[HSE06] K3RuH7 (Fmm2): computed band gap = 4.11 eV